Calculated properties

With r²SCAN, we obtain for Y2RuCuC (yttrium ruthenium copper carbide) in P4/mmm a volume-normalised absorption cross-section of a small spherical particle in water over 400–700 nm of 19 μm²/μm³ and a volume-normalised absorption cross-section of a small spherical particle in water over 700–1350 nm of 7.9 μm²/μm³.
With r²SCAN, we obtain for Ta2NbCr in P4/mmm a volume-normalised absorption cross-section of a small spherical particle in water over 400–700 nm of 12 μm²/μm³ and a volume-normalised absorption cross-section of a small spherical particle in water over 700–1350 nm of 4.7 μm²/μm³.